DFT results

compound & symmetry & theory & result \\
\hline
D019 SnV$_{3}$ & P6$_{3}$/mmc & PBEsol & density of electronic states g(E) within roughly 0.2 eV on either side of the Fermi level 1.309 states/eV per atom \\
Ba2ZrVS6 & P-3m1 & r2SCAN & density of electronic states g(E) within roughly 0.2 eV on either side of the Fermi level 0.252 states/eV per atom; largest atomic spin magnetic moment 0.001 μB \\
WInAs$_{3}$ & R-3c & LDA & density of electronic states g(E) within roughly 0.2 eV on either side of the Fermi level 0.503 states/eV per atom \\
Al$_{2}$YTiO$_{6}$ & P4/mmm & revPBE & density of electronic states g(E) within roughly 0.2 eV on either side of the Fermi level 0.251 states/eV per atom; spin polarization around the Fermi energy 99.98 %; largest atomic spin magnetic moment 0.901 μB \\